* ordered Hf0.75Zr0.25Se2 (space group C2/m, monoclinic), ordered C2/m structure: r2SCAN+D3(BJ) lattice constant a 12.38 Å, lattice constant b 7.519 Å, lattice constant c 6.498 Å, density 6.911 g/cm³, mean distance to the nearest neighbour 2.664 Å
* ZrMoN2 (space group P-6m2, hexagonal): DFT (PBEsol) density of states within about 0.2 eV of the Fermi level 0.408 states/eV per atom, mean Fermi velocity 4.678 10⁵ m/s